Computed values

With r²SCAN with spin–orbit coupling, we obtain for holes in DyCuOSe (#129) a thermopower at room temperature for a doping level of 1e+18 cm⁻³ of 525 μV/K, a thermopower at room temperature for a doping level of 1e+19 cm⁻³ of 334 μV/K, a thermopower at room temperature for a doping level of 1e+20 cm⁻³ of 177 μV/K and a thermopower at room temperature for a doping level of 1e+21 cm⁻³ of 67 μV/K.
With HSE06 with spin–orbit coupling, we obtain for holes in nordenskiöldine (CaSn(BO$_{3}$)$_{2}$) a thermopower at room temperature for a doping level of 1e+18 cm⁻³ of 763 μV/K, a thermopower at room temperature for a doping level of 1e+19 cm⁻³ of 564 μV/K, a thermopower at room temperature for a doping level of 1e+20 cm⁻³ of 367 μV/K and a thermopower at room temperature for a doping level of 1e+21 cm⁻³ of 177 μV/K.
With HSE06 with spin–orbit coupling, we obtain for holes in rhenium nitride tetrachloride (ReNCl$_{4}$) (#79) a thermopower at room temperature for a doping level of 1e+18 cm⁻³ of 707 μV/K, a thermopower at room temperature for a doping level of 1e+19 cm⁻³ of 510 μV/K, a thermopower at room temperature for a doping level of 1e+20 cm⁻³ of 318 μV/K and a thermopower at room temperature for a doping level of 1e+21 cm⁻³ of 162 μV/K.
Calculations on electrons in gold aluminum telluride AuAlTe$_{2}$ (#72) with HSE06 with spin–orbit coupling yield a thermopower at room temperature for a doping level of 1e+18 cm⁻³ of -311 μV/K, a thermopower at room temperature for a doping level of 1e+19 cm⁻³ of -134 μV/K and a thermopower at room temperature for a doping level of 1e+20 cm⁻³ of -36 μV/K.
With HSE06 with spin–orbit coupling, we obtain for holes in cubic perovskite rubidium cadmium fluoride a thermopower at room temperature for a doping level of 1e+18 cm⁻³ of 694 μV/K, a thermopower at room temperature for a doping level of 1e+19 cm⁻³ of 496 μV/K, a thermopower at room temperature for a doping level of 1e+20 cm⁻³ of 297 μV/K and a thermopower at room temperature for a doping level of 1e+21 cm⁻³ of 104 μV/K.
Calculations on holes in BiScTeO6 (P-31c) with HSE06 with spin–orbit coupling yield a thermopower at room temperature for a doping level of 1e+18 cm⁻³ of 425 μV/K, a thermopower at room temperature for a doping level of 1e+19 cm⁻³ of 233 μV/K, a thermopower at room temperature for a doping level of 1e+20 cm⁻³ of 83 μV/K and a thermopower at room temperature for a doping level of 1e+21 cm⁻³ of 49 μV/K.
Calculations on holes in LuYO$_{2}$(O$_{2}$) (#8) with r²SCAN with spin–orbit coupling yield a thermopower at room temperature for a doping level of 1e+18 cm⁻³ of 657 μV/K, a thermopower at room temperature for a doping level of 1e+19 cm⁻³ of 460 μV/K, a thermopower at room temperature for a doping level of 1e+20 cm⁻³ of 267 μV/K and a thermopower at room temperature for a doping level of 1e+21 cm⁻³ of 122 μV/K.
With r²SCAN with spin–orbit coupling, we obtain for holes in calcium lead hydride Ca$_{3}$PbH$_{2}$ (#63) (remark: The undoped crystal's own electrons and holes change the coefficient by 10 μV/K or more up to 10¹⁸ per cm³ at 300 K, up to 10¹⁹ at 600 K and up to 10²⁰ at 900 K, and the second set's often at heavier doping and lower temperature too. Those values, of which some even have their sign reversed, hang on the gap, and on giving electrons and holes the same relaxation time. r2SCAN usually makes a gap too narrow. HSE06 gives these bands a gap of 0.26 eV) a thermopower at room temperature for a doping level of 1e+18 cm⁻³ of 223 μV/K, a thermopower at room temperature for a doping level of 1e+19 cm⁻³ of 220 μV/K, a thermopower at room temperature for a doping level of 1e+20 cm⁻³ of 76 μV/K and a thermopower at room temperature for a doping level of 1e+21 cm⁻³ of 53 μV/K.